We ran TASK on an O vacancy with added N near the interface of monoclinic HfO2(001) on amorphous SiO2 (1.5 Å into the monoclinic HfO2 from interface 1) (remark: one site in one model; shallow levels aren't counted; the defect moves or rebonds away from this site; includes a wider rearrangement of the stack; a more oxidized form may be more stable) and found that its thermodynamically stable charge state at EF = E_VBM of monoclinic HfO2 is 5 e and its defect charge state favoured when the Fermi level sits at the conduction-band minimum of m-HfO2 is -1 e.